{"formula": "Ca3UO6", "sg": "R-3", "case": "neutral U vacancy (site 1 of 2), 40-atom cell", "xc": "TM", "net spin moment of the cell [μB]": 6, "largest spin moment on one atom [μB]": 0.791}
{"formula": "HfTiCu", "sg": "I4mm", "case": "(110) surface, 8.6 Å film", "xc": "r²SCAN", "work function [eV]": 4.03}
{"formula": "Sc3ZnAl2", "sg": "No. 123", "xc": "AM05", "density of states within about 0.4 eV of the Fermi level [states/eV per atom]": 0.583}
{"formula": "Ti3Ga", "sg": "Pmmn", "case": "(100) surface, 9.2 Å film", "xc": "WC", "work function [eV]": 4.34}
{"formula": "Ti2WMoC4", "sg": "No. 160", "case": "(11-20) slab, film thickness 4.6 Å", "xc": "r²SCAN", "surface energy [J/m2]": 3.20}
{"formula": "Sr2MnCu3Ge4", "sg": "C222", "case": "Ba substituting for Sr, 1 in 6", "xc": "r²SCAN", "lattice constant a [Å]": 6.034, "lattice constant b [Å]": 6.048, "lattice constant c [Å]": 10.47, "mean distance from the doped site to its 16 nearest neighbours [Å]": 3.358, "change in volume per atom [%]": 1.433}
{"formula": "Y4N3", "sg": "No. 166", "case": "(11-20) slab, film thickness 3.5 Å", "xc": "r²SCAN", "mean distance to the nearest neighbour [Å]": 2.171, "distance between the film's outermost nuclei [Å]": 1.865, "shortest distance between two atoms [Å]": 2.138}
{"formula": "In7AlPAs7", "sg": "No. 25", "case": "neutral P_In center (site 4 of 7), 32-atom supercell, referenced to the pure elements", "xc": "HSE06", "remark": "doubtful: it includes the strain energy of another functional's geometry", "formation energy [eV]": 2.76}
{"formula": "Ti2NbVO8", "sg": "No. 44", "xc": "CHGNet 0.3.0 (machine-learned potential)", "remark": "without LO-TO splitting", "highest zone-center phonon [cm-1]": 746}
{"formula": "RbCsAu4P2", "sg": "No. 22", "xc": "HSE06", "onset of strong absorption (10 per μm) [eV]": 2.008, "reflectance at 589 nm [%]": 36.81, "refractive index at 589 nm": 3.915, "extinction coefficient at 589 nm": 0.792, "refractive index at 193 nm": 1.428, "extinction coefficient at 193 nm": 1.057}
{"formula": "SrCa3Si2", "sg": "No. 26", "xc": "r²SCAN", "volume [Å³/atom]": 29.1}
{"formula": "Au2ZnGa2", "sg": "No. 194", "case": "Cd_Au center, 1 out of 12", "xc": "optB88-vdW", "density of states within about 0.4 eV of the Fermi level [states/eV per atom]": 0.353}
{"formula": "MnAu4Ag", "sg": "P4/mmm", "case": "(101) surface, 9.4 Å film", "xc": "vdW-DF-C09", "remark": "not the ground state", "largest spin moment on one atom [μB]": 4.092}
{"formula": "BaMgY2O5", "sg": "Immm", "case": "(100) surface, 3.8 Å film", "xc": "HSE12", "remark": "doubtful: it includes the strain energy of another functional's geometry", "surface energy [J/m2]": 1.08}
{"formula": "RbNdO2", "sg": "No. 166", "case": "(11-20) slab, film thickness 3.6 Å", "xc": "PBEsol", "surface energy [J/m2]": 0.64}
{"formula": "AuCu6Sn5", "sg": "Pm", "case": "neutral Cu vacancy (next to 2 Cu and 6 Sn), 24-atom cell", "xc": "r²SCAN", "mean outward shift of the defect site's first shell of neighbours [Å]": -0.035, "largest shift of a host atom [Å]": 0.194}